Simulation summary

Compound	Space group	Case	measured	Method	Remark	Defect formation enthalpy ΔH<sub>f</sub> [eV]
zincblende TiC	-	neutral interstitial H (H<sub>i</sub>), 32-atom cell, Ti-rich	-	PBE	doubtful: it includes the strain energy of another functional's geometry	-0.1
cubic SrF<sub>2</sub>	-	neutral interstitial H (H<sub>i</sub>), 24-atom cell, F-rich	-	LDA	doubtful: it includes the strain energy of another functional's geometry	2.2
HfTa3C4	Pm-3m	neutral Ta vacancy, 32-atom cell, from the pure elements	-	PBEsol	doubtful: it includes the strain energy of another functional's geometry	5.3
Ir	-	neutral Ir vacancy (v<sub>Ir</sub>), 27-atom cell, from the pure elements	Ir (Fm-3m): vacancy formation energy = 1.97 eV	PBEsol	doubtful	2.4
TiZrS<sub>4</sub>	#164	neutral missing Zr atom (v<sub>Zr</sub>), 24-atom cell, from the pure elements	-	SCAN	doubtful: it includes the strain energy of another functional's geometry	9.3
HfSSe	#11	neutral missing Se atom (v<sub>Se</sub>), 24-atom cell, from the pure elements	-	r²SCAN+D3(BJ)	-	3.9
MgGeO<sub>3</sub>	#1	neutral missing O atom (v<sub>O</sub>) (site 3 of 6), 30-atom cell, from the pure elements	-	SevenNet-0 (machine-learned potential)	-	3.7
ZnMgO<sub>2</sub>	#115	neutral missing O atom (v<sub>O</sub>), 32-atom cell, from the pure elements	-	PBE	-	4.7
L10 PtNi	#123	neutral interstitial H (H<sub>i</sub>), 32-atom cell, Pt-rich	-	PBE	-	0.3
Li<sub>2</sub>S	#71	neutral Li antisite on the S site (Li<sub>S</sub>), under +3.6% of biaxial strain in the (110) plane, 24-atom cell, Li-rich	-	PBEsol	doubtful: it includes the strain energy of another functional's geometry	2.2
delafossite ScCuO2	R-3m	neutral Cu interstitial, 28-atom cell, from the pure elements	-	PET-OMAD-S (machine-learned potential)	-	2.2
MoTiN<sub>2</sub>	#156	neutral missing N atom (v<sub>N</sub>) (site 4 of 4), 32-atom cell, from the pure elements	-	PET-OMat-S (machine-learned potential)	-	3.1
β-HgS	F-43m	neutral Hg vacancy, 32-atom cell, Hg-rich	-	LDA	doubtful: it includes the strain energy of another functional's geometry	3.1
SiGe	P21	neutral Si vacancy (site 1 of 8), 32-atom cell, Ge-rich	-	r2SCAN	doubtful	3.7
InGaSe2	R3m	neutral In vacancy, 28-atom cell, from the pure elements	-	PBE+D3	doubtful: it includes the strain energy of another functional's geometry	2.9
Sc<sub>3</sub>YB<sub>8</sub>	#191	neutral interstitial C (C<sub>i</sub>), 24-atom cell, from the pure elements	-	PET-OMAD-S (machine-learned potential)	-	2.6